Crystal	Case	Method	Remark	Result
monoclinic HfO2	diffusion of hafnium-site zirconium via hafnium vacancies, path: the lowest for long-range travel along one line, charge -4	DFT-r2SCAN	a rival form or path lies close; it may have changed its form; not checked against measurements	diffusion barrier at +1.5% volume change under isotropic (hydrostatic) strain 3.194 eV
α-CaF2	P_i migration, path: the lowest for long-range travel within one plane, charge -1	DFT-r2SCAN	a rival form or path lies close; not checked against measurements	diffusion barrier at +1.5% volume change under isotropic (hydrostatic) strain 0.209 eV; Em under [110] uniaxial stress at -1% strain (most favourable orientation) 0.155 eV